Simulation summary

Task: estimate the SevenNet-l3i5 (machine-learned potential) result for Ba2CaB2S6 in C2/m.
Answer: shear modulus (Hill average) 14.07 GPa, Young's modulus (Hill average) 37.05 GPa, Poisson's ratio (Hill average) 0.316, longitudinal speed of sound in a polycrystal 4.029 km/s, transverse speed of sound in a polycrystal 2.090 km/s and elastic Debye temperature 238.9 K

Task: estimate the PBEsol result for triclinic Co8P8Te5Se3 in No. 1.
Answer: shear modulus (Hill average) 101.0 GPa, Young's modulus (Hill average) 244.4 GPa, highest zone-centre vibration of the computed cell 437.4 cm⁻¹, energy of mixing from CoPSe and CoPTe in the Pbca structure 19.89 meV/atom, Poisson's ratio (Hill average) 0.210 and longitudinal speed of sound in a polycrystal 6.233 km/s

Task: estimate the PET-OMat-S (machine-learned potential) result for monoclinic Y6PSb5 in No. 12.
Answer: shear modulus (Hill average) 34.81 GPa, Young's modulus (Hill average) 87.60 GPa, highest zone-centre vibration of the computed cell 226.4 cm⁻¹, Poisson's ratio (Hill average) 0.258, longitudinal speed of sound in a polycrystal 4.338 km/s and transverse speed of sound in a polycrystal 2.477 km/s

Q: What does PET-MAD-S 1.6 (machine-learned potential) give for tetragonal La2PdPtGa4Al8 in No. 139?
A: The shear modulus (Hill average) is 55.30 GPa, the Young's modulus (Hill average) is 136.7 GPa, the highest zone-centre vibration of the computed cell is 333.8 cm⁻¹, the energy of mixing from LaPdGa2Al4 and LaPtGa2Al4 in the P4/mmm structure is 0.680 meV/atom, the Poisson's ratio (Hill average) is 0.236 and the longitudinal speed of sound in a polycrystal is 5.201 km/s.

Task: estimate the PET-OMat-S (machine-learned potential) result for hexagonal BaRh6Si4 in No. 187.
Answer: shear modulus (Hill average) 77.80 GPa, Young's modulus (Hill average) 202.1 GPa, elastic constant C11 257.2 GPa, elastic constant C12 107.2 GPa, elastic constant C13 130.0 GPa and elastic constant C33 256.7 GPa

Task: estimate the PET-OMat-S (machine-learned potential) result for monoclinic Fe2Cu4Al5In3 in No. 5.
Answer: shear modulus (Hill average) 43.75 GPa, Young's modulus (Hill average) 114.0 GPa, highest zone-centre vibration of the computed cell 368.0 cm⁻¹, energy of mixing from FeCu2Al4 and FeCu2In4 in the I4/mmm structure 62.14 meV/atom, Poisson's ratio (Hill average) 0.302 and longitudinal speed of sound in a polycrystal 4.938 km/s

Q: What does r2SCAN give for tetragonal YbHBr in No. 129?
A: The shear modulus (Hill average) is 18.00 GPa, the Young's modulus (Hill average) is 42.99 GPa, the elastic constant C11 is 90.59 GPa, the elastic constant C12 is 13.44 GPa, the elastic constant C13 is 13.20 GPa and the elastic constant C33 is 16.25 GPa.

Q: What does MACE-MPA-0 (machine-learned potential) give for AgCu7 in I4/mmm?
A: The shear modulus (Hill average) is 43.78 GPa, the Young's modulus (Hill average) is 117.5 GPa, the elastic constant C11 is 155.5 GPa, the elastic constant C12 is 107.9 GPa, the elastic constant C13 is 110.0 GPa and the elastic constant C33 is 148.1 GPa.

Q: What does MACE-MPA-0 (machine-learned potential) give for monoclinic MnFePt2Ni7 in No. 8?
A: The shear modulus (Hill average) is 87.50 GPa, the Young's modulus (Hill average) is 228.8 GPa, the highest zone-centre vibration of the computed cell is 255.8 cm⁻¹, the energy of mixing from Mn2Pt2Ni7 and Fe2Pt2Ni7 in the C2/m structure is 0.473 meV/atom, the Poisson's ratio (Hill average) is 0.307 and the longitudinal speed of sound in a polycrystal is 5.266 km/s.

Q: What does SevenNet-0+D3(BJ) (machine-learned potential) give for trigonal Ba2CdZnO2S2 in No. 156?
A: The shear modulus (Hill average) is 19.65 GPa, the Young's modulus (Hill average) is 52.89 GPa, the elastic constant C11 is 80.03 GPa, the elastic constant C12 is 45.28 GPa, the elastic constant C13 is 45.97 GPa and the elastic constant C33 is 80.21 GPa.

Task: estimate the PET-OMat-S (machine-learned potential) result for hexagonal TaNbPd6 in No. 187.
Answer: shear modulus (Hill average) 82.05 GPa, Young's modulus (Hill average) 216.8 GPa, highest zone-centre vibration of the computed cell 223.6 cm⁻¹, energy of mixing from NbPd3 and TaPd3 in the P63/mmc structure 0.331 meV/atom, Poisson's ratio (Hill average) 0.321 and longitudinal speed of sound in a polycrystal 5.059 km/s

Q: What does PET-MAD-S 1.6+D3(BJ) (machine-learned potential) give for monoclinic Li2Y2I5Br3 in No. 8?
A: The shear modulus (Hill average) is 7.97 GPa, the Young's modulus (Hill average) is 20.06 GPa, the highest zone-centre vibration of the computed cell is 274.2 cm⁻¹, the energy of mixing from LiYI4 and LiYBr4 in the P2/m structure is 3.796 meV/atom and the Poisson's ratio (Hill average) is 0.258.

Q: What does Stillinger-Weber (force field) give for trigonal Zn5HgSe4Te2 in No. 157?
A: The shear modulus (Hill average) is 29.68 GPa, the Young's modulus (Hill average) is 77.93 GPa, the elastic constant C11 is 112.9 GPa, the elastic constant C12 is 52.57 GPa, the elastic constant C13 is 44.89 GPa and the elastic constant C33 is 113.5 GPa.

Task: estimate the PET-OMat-S+D3(BJ) (machine-learned potential) result for rhombohedral HgZn4SeTe4 in No. 160.
Answer: shear modulus (Hill average) 19.44 GPa, Young's modulus (Hill average) 51.26 GPa, elastic constant C11 76.02 GPa, elastic constant C12 32.49 GPa, elastic constant C13 29.42 GPa and elastic constant C33 89.32 GPa

Q: What does PET-OMat-S (machine-learned potential) give for orthorhombic Ti4Cu2AlPt3 in No. 38?
A: The shear modulus (Hill average) is 56.23 GPa, the Young's modulus (Hill average) is 150.6 GPa, the highest zone-centre vibration of the computed cell is 290.3 cm⁻¹, the energy of mixing from Ti2CuAl2 and Ti2CuPt2 in the I4mm structure is -55.25 meV/atom, the Poisson's ratio (Hill average) is 0.339 and the longitudinal speed of sound in a polycrystal is 4.723 km/s.

Q: What does GAM give for monoclinic InGa3P3Sb in No. 6?
A: The shear modulus (Hill average) is 38.87 GPa, the Young's modulus (Hill average) is 95.05 GPa, the Poisson's ratio (Hill average) is 0.223, the Vickers hardness (empirical estimate) is 5.869 GPa, the longitudinal speed of sound in a polycrystal is 4.911 km/s and the transverse speed of sound in a polycrystal is 2.933 km/s.

Q: What does PET-OMat-S (machine-learned potential) give for CaCu4SbAs in Cmmm?
A: The shear modulus (Hill average) is 23.57 GPa, the Young's modulus (Hill average) is 64.56 GPa, the highest zone-centre vibration of the computed cell is 220.3 cm⁻¹, the energy of mixing from CaCu4Sb2 and CaCu4As2 in the P42/mnm structure is 10.49 meV/atom, the Poisson's ratio (Hill average) is 0.370 and the longitudinal speed of sound in a polycrystal is 4.098 km/s.

Q: What does PBEsol give for tetragonal Y2SiGeO7 in No. 78?
A: The shear modulus (Hill average) is 60.63 GPa, the Young's modulus (Hill average) is 159.9 GPa, the highest zone-centre vibration of the computed cell is 959.7 cm⁻¹, the energy of mixing from Y2Ge2O7 and Y2Si2O7 in the P43212 structure is 1.441 meV/atom, the Poisson's ratio (Hill average) is 0.319 and the longitudinal speed of sound in a polycrystal is 6.961 km/s.

Q: What does r2SCAN give for rhombohedral GaAlO3 in No. 161?
A: The shear modulus (Hill average) is 134.1 GPa, the Young's modulus (Hill average) is 340.4 GPa, the elastic constant C11 is 460.2 GPa, the elastic constant C12 is 176.5 GPa, the elastic constant C13 is 128.9 GPa and the elastic constant C33 is 426.4 GPa.

Q: What does PET-OMAD-S (machine-learned potential) give for In3GaAl2AsP5 in Cm?
A: The shear modulus (Hill average) is 33.65 GPa, the Young's modulus (Hill average) is 87.00 GPa, the highest zone-centre vibration of the computed cell is 430.4 cm⁻¹, the energy of mixing from In3GaAl2As6 and In3GaAl2P6 in the Cm structure is 6.998 meV/atom, the Poisson's ratio (Hill average) is 0.293 and the Vickers hardness (empirical estimate) is 5.081 GPa.

Q: What does PET-OMat-S (machine-learned potential) give for orthorhombic HfSiC2 in No. 26 (remark: doubtful: the cell is unstable against strain in DFT)?
A: The shear modulus (Hill average) is 63.62 GPa, the Young's modulus (Hill average) is 169.8 GPa, the Poisson's ratio (Hill average) is 0.334, the longitudinal speed of sound in a polycrystal is 5.842 km/s, the transverse speed of sound in a polycrystal is 2.915 km/s and the elastic Debye temperature is 416.4 K.

Q: What does HSE06+D3(BJ) give for monoclinic Ga2Te4Se in No. 12?
A: The shear modulus (Hill average) is 20.19 GPa, the Young's modulus (Hill average) is 49.11 GPa, the highest zone-centre vibration of the computed cell is 265.8 cm⁻¹ and the Poisson's ratio (Hill average) is 0.216.

Task: estimate the PBEsol result for monoclinic Rb3Tl3Cl2Br4 in No. 8.
Answer: shear modulus (Hill average) 7.40 GPa, Young's modulus (Hill average) 19.51 GPa, highest zone-centre vibration of the computed cell 141.0 cm⁻¹, energy of mixing from Tl3ClBr2 and Rb3ClBr2 in the P-3m1 structure -2.253 meV/atom, Poisson's ratio (Hill average) 0.319 and longitudinal speed of sound in a polycrystal 2.395 km/s

Task: estimate the PET-MAD-S 1.6 (machine-learned potential) result for trigonal Pt3Pd2Zn4 in No. 164.
Answer: shear modulus (Hill average) 37.10 GPa, Young's modulus (Hill average) 103.2 GPa, elastic constant C11 249.6 GPa, elastic constant C12 134.0 GPa, elastic constant C13 103.7 GPa and elastic constant C33 241.3 GPa